Relaxed structures from a DFT study of interstitial H near the interface of orthorhombic HfO2(100) on amorphous Al2O3

They can include metastable forms and reference structures, such as a clean host or a free molecule. Learned potentials proposed many of the starting structures, and made any amorphous part.

A periodic cell (Al54HHf50O181, net moment 1 μB), relaxed in HSE06:
286
Lattice="11.2608 0 0 0.0512 11.2991 0 0 0 24.4026" pbc="T T T"
O 7.08 3.957 0.044
O 6.175 1.596 0.091
O 3.601 8.155 0.106
O 7.478 8.678 0.114
O 4.48 10.742 0.088
O 1.375 3.405 0.16
O 4.67 4.48 0.231
O 8.582 6.104 0.165
O 10.034 10.057 0.368
O 8.939 2.191 0.492
O 11.08 6.469 0.526
O 1.804 10.965 0.524
Hf 6.387 11.069 0.936
Hf 4.123 6.373 1.049
Hf 1.889 1.663 1.121
Hf 8.818 4.247 1.138
Hf 11.044 8.337 1.212
Hf 1.055 5.071 1.411
Hf 9.826 0.629 1.544
Hf 5.511 3.035 1.457
Hf 7.513 7.202 1.501
Hf 3.232 9.701 1.452
O 3.753 1.812 1.816
O 8.132 10.91 1.966
O 10.588 4.036 2.075
O 1.526 8.563 2.066
O 5.892 6.168 2.227
O 9.415 7.912 2.41
O 5.074 10.184 2.45
O 0.417 1.156 2.484
O 2.787 5.636 2.512
O 7.282 3.412 2.553
O 6.033 1.212 2.682
O 3.844 7.971 2.71
O 1.616 3.392 2.762
O 8.326 5.655 2.783
O 10.537 10.239 2.828
O 0.382 6.362 3.122
O 7.08 8.517 3.116
O 2.643 10.89 3.125
O 9.36 1.761 3.219
O 4.868 3.936 3.222
Hf 4.322 0.639 3.701
Hf 8.771 9.63 3.686
Hf 11.095 2.89 3.761
Hf 6.565 5.114 3.846
Hf 2.099 7.404 3.765
Hf 7.517 1.835 4.071
Hf 3.051 4.072 4.099
Hf 9.834 6.348 4.074
Hf 5.301 8.617 4.075
Hf 0.795 10.861 4.086
O 3.157 2.012 4.621
O 0.928 8.823 4.642
O 7.677 11.063 4.625
O 9.947 4.316 4.665
O 5.42 6.58 4.701
O 0.136 1.296 5.114
O 2.394 5.816 5.111
O 9.164 8.09 5.078
O 4.663 10.363 5.09
O 6.896 3.538 5.176
O 5.765 1.3 5.347
O 3.523 8.094 5.336
O 1.29 3.54 5.374
O 8.045 5.821 5.374
O 10.306 10.344 5.391
O 8.772 2.027 5.829
O 4.299 4.282 5.843
O 11.05 6.556 5.817
O 6.561 8.824 5.822
O 2.058 11.061 5.823
Hf 1.927 1.791 6.38
Hf 8.688 4.073 6.396
Hf 4.184 6.34 6.376
Hf 10.93 8.608 6.368
Hf 6.464 10.861 6.368
Hf 9.924 0.617 6.707
Hf 5.452 2.863 6.735
Hf 0.931 5.115 6.706
Hf 7.695 7.395 6.729
Hf 3.219 9.661 6.703
O 3.749 1.705 7.287
O 10.512 3.942 7.284
O 6.024 6.236 7.266
O 1.496 8.55 7.268
O 8.26 10.776 7.304
O 0.452 1.116 7.717
O 2.703 5.644 7.691
O 7.225 3.404 7.757
O 9.469 7.934 7.76
O 5.003 10.177 7.751
O 3.857 7.912 7.926
O 6.107 1.137 8.014
O 1.596 3.373 8.018
O 8.389 5.649 7.983
O 10.596 10.171 7.977
O 0.342 6.227 8.438
O 9.362 1.735 8.483
O 4.881 3.967 8.484
O 7.122 8.491 8.511
O 2.679 10.748 8.48
Hf 4.358 0.565 9.018
Hf 11.065 2.836 9.019
Hf 6.582 5.122 9.006
Hf 2.058 7.343 8.95
Hf 8.827 9.674 9.042
Hf 5.261 8.534 9.338
Hf 0.817 10.759 9.28
Hf 7.56 1.821 9.402
Hf 3.072 3.994 9.353
Hf 9.822 6.357 9.35
O 5.325 6.523 9.816
O 0.82 8.746 9.846
O 3.185 1.955 9.911
O 10.006 4.315 9.961
O 7.661 11.079 9.978
O 2.383 5.697 10.224
O 0.177 1.186 10.289
O 6.974 3.561 10.342
O 9.22 8.091 10.426
O 3.277 8.036 10.514
O 4.756 10.31 10.476
O 8.028 5.822 10.551
O 10.25 10.387 10.6
O 5.706 1.355 10.7
O 1.3 3.441 10.685
O 6.734 8.832 11.136
O 2.098 10.862 11.131
O 8.82 1.994 11.157
O 4.346 4.285 11.201
O 11.038 6.572 11.181
Hf 1.877 1.527 11.483
Hf 8.621 4.093 11.628
Hf 4.09 6.362 11.556
H 5.898 8.482 11.563
Hf 11.023 8.71 11.619
Hf 6.497 10.921 11.723
Hf 0.842 5.038 11.857
Hf 7.947 7.29 12.016
Hf 9.987 0.601 12.149
Hf 3.441 9.465 12.051
Hf 5.316 2.807 12.179
O 5.959 6.742 12.36
O 10.443 4.069 12.596
O 3.411 1.976 12.699
O 2.389 5.916 12.702
O 8.395 10.64 12.692
O 1.496 8.486 12.758
O 0.417 1.612 12.91
O 7.092 3.43 12.952
O 8.396 5.645 13.127
O 9.672 8.053 13.121
O 11.075 10.305 13.073
O 6.151 1.004 13.198
O 5.263 9.858 13.184
O 3.847 7.696 13.372
O 2.891 10.391 13.837
O 9.398 1.96 13.869
Al 10.946 2.957 13.909
O 1.383 3.863 13.865
Al 5.647 7.681 13.917
O 7.394 8.171 13.858
Al 2.115 7.137 14.01
Al 2.887 2.869 14.138
O 4.42 3.751 14.108
Al 8.648 9.467 14.063
Al 1.223 9.877 14.139
Al 7.885 2.707 14.333
O 0.335 6.338 14.442
Al 10.169 7.326 14.732
Al 6.385 0.332 14.806
Al 7.696 5.693 14.752
O 5.936 6.015 14.802
Al 4.226 9.921 14.956
Al 4.471 5.111 15.184
O 7.76 10.508 15.242
O 2.774 5.788 15.327
O 1.598 8.393 15.254
O 8.081 4.099 15.421
Al 0.989 4.933 15.373
O 10.006 9.02 15.381
O 6.983 1.802 15.489
O 2.339 2.105 15.522
O 5.251 8.472 15.465
O 10.789 3.837 15.558
O 0.79 10.94 15.589
O 8.924 6.562 15.734
O 5.06 11.291 15.777
Al 1.662 0.9 16.479
O 3.24 9.915 16.48
Al 9.368 3.955 16.647
Al 10.993 9.934 16.551
O 4.435 4.846 16.937
Al 2.224 8.614 16.91
Al 8.191 10.259 16.934
Al 6.101 8.109 16.978
Al 7.316 1.983 17.175
O 1.171 5.217 17.197
O 9.063 2.308 17.279
O 7.833 8.588 17.304
O 6.634 6.425 17.411
O 9.791 10.85 17.422
Al 2.924 5.644 17.452
Al 4.34 10.967 17.455
Al 8.54 6.852 17.647
O 7.278 0.289 17.734
O 0.474 1.377 17.726
O 3.103 7.363 17.739
O 2.797 0.651 17.827
O 0.737 9.145 17.777
O 6.431 3.199 17.914
Al 5.923 4.834 17.899
O 5.334 9.389 17.894
O 8.985 5.055 17.975
Al 10.078 1.175 18.215
O 10.298 7.143 18.235
Al 0.223 5.842 18.569
O 5.04 0.277 18.994
Al 1.647 1.097 19.14
O 3.104 5.341 19.275
Al 0.052 8.324 19.275
Al 6.877 0.109 19.444
O 1.222 6.992 19.46
Al 4.986 9.219 19.582
O 1.672 2.849 19.719
O 5.831 4.936 19.661
O 7.958 6.789 19.705
Al 3.056 7.234 19.73
O 10.161 2.115 19.763
O 10.822 4.74 19.771
O 4.979 7.477 19.844
O 3.21 9.186 19.814
Al 9.013 5.132 19.945
O 0.531 11.153 19.943
O 8.75 0.184 19.986
O 9.793 8.877 20.121
Al 3.045 3.883 20.221
O 4.433 2.832 20.303
O 8.089 3.697 20.304
Al 6.284 6.452 20.326
O 6.409 9.983 20.341
Al 4.43 1.082 20.423
O 6.779 1.623 20.355
Al 0.088 3.204 20.397
Al 6.249 3.374 20.447
O 2.747 0.564 20.491
Al 8.567 1.977 20.621
Al 10.22 10.559 20.642
Al 2.05 10.219 20.724
O 0.82 8.925 20.956
Al 8.871 7.68 21.129
O 9.281 5.982 21.56
O 3.026 7.162 21.784
O 4.98 0.312 21.948
O 2.509 4.293 21.914
O 7.713 8.696 22.029
O 0.212 2.765 22.105
O 6.389 6.249 22.063
Al 6.301 10.272 22.09
O 6.192 3.518 22.264
O 8.699 2.066 22.391
O 0.465 6.343 22.433
Al 0.273 8.098 22.393
O 2.763 10.08 22.402
O 10.259 10.552 22.391
O 5.272 8.877 22.536
Al 2.124 5.896 22.628
Al 3.574 8.536 22.784
Al 1.784 2.989 22.898
O 9.826 7.977 22.889
Al 3.628 0.155 23.093
Al 6.558 7.765 23.098
Al 10.016 6 23.286
O 2.72 1.613 23.394
Al 7.247 2.493 23.367
Al 10.142 2.481 23.405
Al 6.02 4.974 23.387
Al 8.806 9.564 23.386
O 7.397 10.85 23.381
O 9.996 4.228 23.775
O 0.81 8.92 23.82
Al 0.254 10.661 23.793
O 11.104 1.116 24.218
O 5.884 6.671 24.315
O 2.415 5.825 24.354

A periodic cell (Al54HHf50O181, net moment 1 μB), relaxed in HSE06:
286
Lattice="11.2608 0 0 0.0512 11.2991 0 0 0 24.4026" pbc="T T T"
O 7.09 3.955 0.034
O 6.182 1.595 0.084
O 3.61 8.156 0.104
O 7.484 8.68 0.11
O 4.491 10.741 0.086
O 1.381 3.406 0.151
O 4.679 4.48 0.228
O 8.589 6.102 0.154
O 10.047 10.055 0.366
O 8.958 2.189 0.492
O 11.089 6.467 0.52
O 1.817 10.964 0.52
Hf 6.399 11.068 0.932
Hf 4.133 6.373 1.046
Hf 1.9 1.666 1.114
Hf 8.83 4.244 1.129
Hf 11.059 8.334 1.208
Hf 1.067 5.07 1.406
Hf 9.842 0.626 1.541
Hf 5.521 3.033 1.451
Hf 7.525 7.199 1.493
Hf 3.245 9.701 1.452
O 3.764 1.808 1.81
O 8.146 10.908 1.961
O 10.6 4.039 2.072
O 1.54 8.561 2.063
O 5.905 6.163 2.22
O 9.428 7.908 2.4
O 5.088 10.183 2.45
O 0.433 1.152 2.478
O 7.295 3.409 2.545
O 2.802 5.633 2.508
O 6.047 1.21 2.674
O 3.857 7.97 2.71
O 1.631 3.389 2.752
O 8.34 5.652 2.771
O 10.55 10.237 2.831
O 0.401 6.363 3.114
O 7.093 8.515 3.107
O 2.66 10.883 3.128
O 9.377 1.76 3.214
O 4.882 3.93 3.217
Hf 4.338 0.635 3.699
Hf 8.783 9.624 3.679
Hf 11.114 2.885 3.754
Hf 6.579 5.109 3.837
Hf 2.118 7.4 3.764
Hf 7.534 1.832 4.062
Hf 3.065 4.069 4.095
Hf 9.852 6.34 4.06
Hf 5.317 8.616 4.074
Hf 0.815 10.852 4.09
O 3.168 2.007 4.614
O 0.951 8.815 4.642
O 7.702 11.064 4.621
O 9.968 4.311 4.659
O 5.436 6.577 4.692
O 0.156 1.29 5.109
O 2.411 5.815 5.108
O 9.187 8.083 5.065
O 4.681 10.362 5.098
O 6.913 3.533 5.171
O 5.782 1.295 5.333
O 8.063 5.811 5.35
O 1.304 3.54 5.366
O 3.549 8.09 5.35
O 10.334 10.334 5.401
O 8.794 2.023 5.822
O 4.316 4.28 5.833
O 11.069 6.55 5.808
O 6.588 8.825 5.802
O 2.078 11.048 5.83
Hf 1.941 1.783 6.373
Hf 8.708 4.07 6.385
Hf 4.21 6.336 6.378
Hf 10.963 8.599 6.371
Hf 6.483 10.86 6.361
Hf 9.934 0.609 6.706
Hf 5.472 2.858 6.726
Hf 0.954 5.119 6.702
Hf 7.733 7.392 6.694
Hf 3.251 9.655 6.722
O 6.051 6.23 7.245
O 3.769 1.693 7.273
O 10.525 3.963 7.29
O 1.528 8.54 7.278
O 8.281 10.762 7.293
O 0.462 1.106 7.712
O 2.728 5.639 7.686
O 9.498 7.925 7.737
O 7.247 3.402 7.757
O 5.049 10.162 7.774
O 6.129 1.14 7.996
O 1.593 3.364 7.995
O 8.42 5.646 7.952
O 3.895 7.912 7.966
O 10.615 10.154 7.996
O 0.392 6.258 8.437
O 9.369 1.741 8.472
O 4.896 3.956 8.463
O 7.16 8.464 8.451
O 2.701 10.74 8.486
Hf 4.38 0.568 9.014
Hf 11.063 2.837 9.013
Hf 6.606 5.13 8.978
Hf 2.123 7.354 8.97
Hf 8.823 9.675 9.044
Hf 3.08 3.988 9.314
Hf 9.849 6.359 9.322
Hf 0.834 10.766 9.274
Hf 7.566 1.843 9.41
Hf 5.372 8.529 9.387
O 5.34 6.474 9.814
O 3.153 1.93 9.864
O 0.946 8.758 9.9
O 10.024 4.334 9.973
O 7.689 11.121 9.952
O 2.426 5.723 10.208
O 0.192 1.184 10.277
O 6.949 3.586 10.364
O 9.279 8.092 10.383
O 8.032 5.866 10.507
O 4.733 10.296 10.481
O 3.521 8.019 10.629
O 10.276 10.382 10.591
O 5.71 1.348 10.673
O 1.286 3.46 10.662
O 6.754 8.861 10.99
O 8.858 2.028 11.139
O 4.212 4.162 11.135
O 11.061 6.58 11.168
O 2.103 10.876 11.17
Hf 1.891 1.559 11.47
Hf 8.6 4.147 11.62
Hf 4.068 6.214 11.582
Hf 11.029 8.713 11.613
Hf 6.488 10.833 11.67
Hf 0.79 5.019 11.86
Hf 7.882 7.408 11.925
Hf 9.991 0.615 12.13
Hf 3.382 9.497 12.081
Hf 5.343 2.802 12.185
O 5.894 6.855 12.292
H 5.747 5.149 12.538
O 10.4 4.088 12.643
O 3.413 1.977 12.701
O 2.348 5.894 12.694
O 8.398 10.647 12.661
O 1.501 8.498 12.755
O 0.421 1.633 12.881
O 7.166 3.321 12.942
O 8.28 5.691 13.057
O 9.657 8.061 13.089
O 11.071 10.309 13.07
O 6.068 0.929 13.164
O 5.201 9.756 13.155
O 3.811 7.664 13.383
O 7.377 8.225 13.805
O 9.444 1.91 13.911
Al 10.955 2.947 13.923
O 1.373 3.86 13.87
Al 5.612 7.8 13.859
O 2.864 10.404 13.864
Al 2.108 7.134 14.008
Al 8.648 9.492 14.04
Al 2.885 2.866 14.14
O 4.412 3.756 14.123
Al 1.194 9.885 14.159
Al 7.953 2.698 14.353
O 0.32 6.348 14.43
Al 7.67 5.725 14.713
Al 10.153 7.341 14.703
Al 6.367 0.35 14.788
O 5.918 6.066 14.758
Al 4.196 9.928 14.979
Al 4.467 5.148 15.165
O 7.748 10.526 15.223
O 2.756 5.795 15.318
O 1.585 8.398 15.254
O 8.09 4.128 15.39
Al 0.978 4.944 15.368
O 10.001 9.033 15.359
O 6.979 1.816 15.465
O 2.323 2.093 15.512
O 5.24 8.5 15.462
O 10.786 3.844 15.565
O 0.771 10.946 15.598
O 8.903 6.585 15.701
O 4.997 0 15.772
Al 1.653 0.9 16.484
O 3.219 9.929 16.497
Al 9.358 3.977 16.638
Al 10.971 9.938 16.553
O 4.433 4.876 16.919
Al 2.205 8.621 16.913
Al 8.172 10.276 16.917
Al 6.092 8.121 16.965
Al 7.299 1.993 17.159
O 1.164 5.228 17.191
O 9.047 2.323 17.26
O 7.826 8.603 17.287
Al 2.916 5.654 17.444
O 6.629 6.44 17.396
O 9.771 10.864 17.413
Al 4.333 10.979 17.461
Al 8.531 6.867 17.629
O 7.262 0.304 17.725
O 0.465 1.381 17.727
O 3.092 7.373 17.735
O 2.792 0.668 17.83
O 0.72 9.154 17.778
O 6.418 3.214 17.89
Al 5.917 4.85 17.886
O 5.329 9.399 17.889
O 8.97 5.072 17.962
Al 10.065 1.192 18.198
O 10.289 7.152 18.225
Al 0.215 5.851 18.561
O 5.034 0.283 18.996
Al 1.639 1.105 19.143
O 3.099 5.347 19.267
Al 0.044 8.331 19.275
Al 6.873 0.117 19.44
O 1.214 6.998 19.455
O 5.827 4.945 19.649
Al 4.981 9.226 19.578
O 10.15 2.124 19.75
O 1.664 2.858 19.713
O 7.951 6.799 19.7
Al 3.05 7.241 19.725
O 10.81 4.745 19.757
O 4.973 7.484 19.838
O 3.206 9.194 19.809
Al 9.004 5.143 19.935
O 0.528 11.16 19.947
O 8.74 0.19 19.986
O 9.789 8.886 20.117
Al 3.039 3.89 20.213
O 6.772 1.634 20.345
O 4.428 2.839 20.296
O 8.082 3.706 20.294
Al 6.278 6.46 20.321
O 6.407 9.988 20.335
Al 4.426 1.09 20.425
Al 0.079 3.21 20.388
Al 6.242 3.384 20.439
O 2.743 0.573 20.493
Al 8.56 1.985 20.614
Al 10.213 10.568 20.639
Al 2.048 10.226 20.723
O 0.819 8.928 20.951
Al 8.869 7.686 21.123
O 9.28 5.987 21.551
O 3.024 7.166 21.779
O 4.983 0.316 21.946
O 2.507 4.295 21.908
O 7.713 8.701 22.025
O 0.211 2.764 22.095
O 6.387 6.253 22.057
Al 6.304 10.273 22.085
O 6.186 3.525 22.256
O 8.696 2.071 22.384
O 0.466 6.342 22.427
Al 0.276 8.097 22.387
O 2.766 10.083 22.399
O 10.259 10.555 22.389
O 5.274 8.879 22.531
Al 2.126 5.897 22.625
Al 3.575 8.538 22.782
Al 1.783 2.987 22.889
O 9.829 7.979 22.881
Al 3.633 0.156 23.094
Al 6.561 7.769 23.094
Al 10.019 6 23.278
O 2.725 1.615 23.388
Al 7.24 2.496 23.352
Al 10.144 2.478 23.4
Al 6.025 4.978 23.383
Al 8.812 9.567 23.383
O 7.402 10.851 23.375
O 10.002 4.227 23.765
O 0.818 8.918 23.812
Al 0.263 10.659 23.787
O 11.116 1.114 24.209
O 2.424 5.827 24.349
O 5.893 6.673 24.311

A periodic cell (Al54HHf50O181, charge -1), relaxed in HSE06:
286
Lattice="11.2608 0 0 0.0512 11.2991 0 0 0 24.4026" pbc="T T T"
O 7.083 3.945 0.025
O 6.165 1.592 0.075
O 1.367 3.396 0.142
O 3.601 8.148 0.111
O 7.495 8.654 0.103
O 4.481 10.737 0.087
O 4.672 4.474 0.225
O 8.584 6.083 0.156
O 10.044 10.037 0.375
O 8.953 2.174 0.5
O 11.081 6.453 0.522
O 1.806 10.953 0.526
Hf 6.386 11.073 0.941
Hf 1.889 1.659 1.113
Hf 8.822 4.226 1.133
Hf 4.126 6.367 1.052
Hf 11.054 8.317 1.217
Hf 1.061 5.058 1.41
Hf 9.836 0.611 1.547
Hf 5.51 3.028 1.452
Hf 7.521 7.185 1.495
Hf 3.237 9.696 1.458
O 3.756 1.8 1.8
O 8.136 10.897 1.96
O 10.595 4.028 2.067
O 1.533 8.556 2.07
O 5.9 6.146 2.215
O 9.42 7.896 2.405
O 0.427 1.14 2.478
O 7.287 3.4 2.539
O 2.795 5.624 2.513
O 5.081 10.177 2.451
O 6.038 1.202 2.667
O 1.626 3.378 2.743
O 3.85 7.963 2.714
O 8.334 5.64 2.768
O 10.537 10.228 2.845
O 0.395 6.359 3.111
O 7.083 8.503 3.102
O 2.653 10.872 3.133
O 9.371 1.752 3.211
O 4.872 3.92 3.213
Hf 4.331 0.627 3.708
Hf 8.771 9.612 3.688
Hf 11.111 2.873 3.755
Hf 6.571 5.102 3.84
Hf 2.112 7.394 3.775
Hf 7.53 1.822 4.065
Hf 3.056 4.063 4.099
Hf 9.844 6.336 4.065
Hf 5.31 8.609 4.084
Hf 0.808 10.838 4.104
O 3.154 1.999 4.605
O 9.961 4.302 4.645
O 7.699 11.058 4.621
O 5.422 6.568 4.684
O 0.947 8.804 4.652
O 0.149 1.281 5.109
O 2.4 5.811 5.113
O 9.18 8.078 5.069
O 4.672 10.355 5.102
O 6.907 3.523 5.162
O 5.774 1.286 5.321
O 8.058 5.803 5.338
O 1.296 3.536 5.355
O 3.548 8.08 5.361
O 10.338 10.321 5.419
O 8.788 2.009 5.815
O 4.308 4.276 5.819
O 11.056 6.543 5.81
O 6.583 8.821 5.792
O 2.074 11.036 5.833
Hf 1.922 1.775 6.377
Hf 8.712 4.063 6.375
Hf 4.208 6.326 6.388
Hf 10.959 8.593 6.402
Hf 6.475 10.855 6.37
Hf 9.918 0.59 6.73
Hf 5.466 2.853 6.721
Hf 0.945 5.119 6.707
Hf 7.733 7.39 6.696
Hf 3.241 9.645 6.744
O 6.055 6.211 7.221
O 3.76 1.698 7.254
O 10.52 3.962 7.272
O 1.529 8.524 7.291
O 8.268 10.738 7.299
O 0.455 1.084 7.716
O 7.252 3.399 7.742
O 2.729 5.623 7.694
O 9.493 7.915 7.744
O 5.048 10.155 7.784
O 8.433 5.645 7.931
O 6.126 1.143 7.976
O 1.552 3.348 7.967
O 3.899 7.899 7.992
O 10.592 10.142 8.027
O 4.898 3.955 8.436
O 0.404 6.255 8.442
O 7.137 8.438 8.431
O 9.362 1.746 8.456
O 2.699 10.723 8.485
Hf 6.647 5.114 8.95
Hf 4.381 0.574 9.02
Hf 11.036 2.84 9.03
Hf 2.139 7.35 9.023
Hf 8.772 9.658 9.095
Hf 3.052 3.963 9.255
Hf 9.861 6.354 9.331
Hf 0.828 10.773 9.286
Hf 7.559 1.868 9.414
Hf 5.358 8.544 9.426
O 3.077 1.89 9.795
O 5.378 6.446 9.799
O 9.964 4.334 9.914
O 0.967 8.767 9.91
O 7.711 11.178 9.941
O 2.441 5.701 10.228
O 0.178 1.191 10.288
O 6.955 3.608 10.355
O 9.314 8.073 10.396
O 8.022 5.894 10.5
O 4.74 10.311 10.478
O 5.699 1.382 10.646
O 10.277 10.377 10.607
O 1.259 3.489 10.664
O 3.566 8.002 10.68
O 6.868 8.957 10.891
O 4.096 4.021 11.024
O 8.884 2.055 11.117
O 11.143 6.577 11.171
O 2.104 10.89 11.17
Hf 1.904 1.581 11.466
Hf 4.256 6.022 11.514
Hf 8.618 4.177 11.628
Hf 11.04 8.718 11.624
Hf 6.484 10.907 11.67
Hf 0.953 5.092 11.904
Hf 7.826 7.445 11.924
Hf 10 0.642 12.119
Hf 3.39 9.521 12.104
Hf 5.354 2.918 12.216
O 5.771 7.129 12.295
H 5.598 4.852 12.365
O 10.461 4.157 12.586
O 3.408 2.007 12.701
O 2.575 6.026 12.738
O 8.405 10.693 12.655
O 1.514 8.53 12.773
O 0.436 1.665 12.879
O 7.244 3.313 12.926
O 8.248 5.727 13.037
O 9.676 8.074 13.082
O 5.24 9.849 13.111
O 11.059 10.332 13.084
O 6.098 0.995 13.162
O 1.42 3.924 13.826
O 3.756 8.072 13.847
O 7.416 8.258 13.795
O 9.47 1.947 13.903
Al 10.963 3.004 13.869
Al 5.64 7.868 13.914
O 2.839 10.523 13.851
Al 8.666 9.534 14.029
Al 2.893 2.873 14.145
Al 2.136 7.231 14.061
O 4.422 3.74 14.174
Al 1.196 9.958 14.156
Al 7.951 2.675 14.35
O 0.362 6.363 14.383
Al 7.665 5.741 14.694
O 5.909 6.104 14.735
Al 10.186 7.371 14.689
Al 6.323 0.341 14.775
Al 4.165 9.801 14.919
Al 4.475 5.17 15.159
O 7.761 10.563 15.216
O 1.421 8.453 15.305
O 8.072 4.138 15.372
Al 1.003 4.965 15.355
O 2.761 5.82 15.362
O 9.968 9.058 15.376
O 6.96 1.808 15.468
O 10.795 3.889 15.517
O 5.477 8.614 15.509
O 2.274 2.212 15.554
O 0.768 10.997 15.611
O 8.937 6.578 15.684
O 4.993 11.27 15.732
Al 1.648 0.952 16.47
O 3.252 9.816 16.474
Al 11.003 9.929 16.542
Al 9.363 4.01 16.589
O 4.464 4.902 16.92
Al 2.167 8.599 16.931
Al 8.221 10.289 16.893
Al 6.181 8.151 17.009
Al 7.308 1.994 17.149
O 9.062 2.348 17.2
O 1.16 5.217 17.192
O 7.9 8.623 17.339
Al 2.921 5.64 17.433
O 6.679 6.447 17.393
Al 4.336 10.926 17.413
O 9.814 10.89 17.409
Al 8.572 6.864 17.613
O 7.315 0.309 17.735
O 0.493 1.438 17.733
O 2.773 0.595 17.792
O 3.051 7.353 17.76
O 0.714 9.165 17.819
O 6.443 3.218 17.9
Al 5.949 4.859 17.876
O 5.345 9.38 17.928
O 8.986 5.067 17.952
Al 10.09 1.235 18.122
O 10.309 7.135 18.232
Al 0.219 5.823 18.573
O 5.04 0.3 18.942
Al 1.655 1.071 19.132
O 3.087 5.319 19.264
Al 0.045 8.312 19.293
Al 6.861 0.091 19.43
O 1.199 6.967 19.492
O 5.834 4.941 19.64
Al 4.96 9.191 19.596
O 10.112 2.073 19.723
O 1.657 2.819 19.73
O 7.954 6.781 19.715
Al 3.035 7.211 19.729
O 10.804 4.702 19.754
O 3.193 9.162 19.824
Al 9 5.121 19.935
O 4.961 7.452 19.851
O 0.532 11.155 19.966
O 8.68 0.138 20.083
O 9.792 8.867 20.128
Al 3.022 3.867 20.216
O 6.739 1.62 20.337
O 4.42 2.831 20.286
O 8.081 3.679 20.293
Al 6.282 6.447 20.327
O 6.362 9.984 20.346
Al 4.453 1.077 20.399
Al 0.054 3.155 20.37
Al 6.234 3.375 20.42
O 2.77 0.541 20.467
Al 8.531 1.942 20.618
Al 10.201 10.558 20.646
Al 2.045 10.212 20.727
O 0.819 8.915 20.965
Al 8.868 7.668 21.129
O 9.284 5.966 21.553
O 3.023 7.146 21.793
O 4.983 0.317 21.947
O 2.49 4.277 21.911
O 7.709 8.695 22.019
O 0.183 2.73 22.084
O 6.392 6.245 22.062
Al 6.299 10.269 22.091
O 6.17 3.525 22.242
O 8.673 2.058 22.389
O 0.462 6.328 22.436
Al 0.27 8.083 22.395
O 2.763 10.074 22.403
O 10.263 10.535 22.399
O 5.269 8.871 22.541
Al 2.12 5.879 22.632
Al 3.57 8.526 22.788
Al 1.756 2.966 22.879
O 9.821 7.961 22.883
Al 3.632 0.151 23.088
Al 6.56 7.762 23.096
Al 7.211 2.493 23.337
Al 10.014 5.98 23.281
O 2.704 1.599 23.378
Al 10.123 2.458 23.404
Al 6.016 4.973 23.382
Al 8.809 9.553 23.386
O 7.394 10.836 23.39
O 9.995 4.208 23.765
O 0.814 8.9 23.821
Al 0.26 10.643 23.796
O 11.105 1.099 24.211
O 5.881 6.667 24.31
O 2.418 5.816 24.356
